compound	symmetry	case	functional	remark	A_iso(²⁹Si) [MHz]	anisotropic part b of the silicon-29 hyperfine interaction (where A∥ = a + 2b) [MHz]
4H-SiC	-	cadmium atom occupying a silicon lattice site, 4H polytype, charge +1, spin 3/2, on the hexagonal site of Si, about C3v symmetry, nucleus: Si with 4 C at 1.86 to 1.88 Å, 1.86 Å from the atom with the most spin, mean of 3 alike, the lower in isotropic coupling's size of 2 such	DD-PBE0 on HSE06 geometries	the isotropic part lacks core polarization	6.25	-0.27
diamond cubic Si	Fd-3m	Au on Si's site next to S on Si's site, charge 0, spin 1/2, about Cs symmetry, nucleus: Si with 3 Si at 2.32 to 2.34 Å and 1 Au at 2.35 Å, 2.35 Å from the atom with the most spin	DD-PBE0 on HSE06 geometries	the isotropic part lacks core polarization	17.9	0.50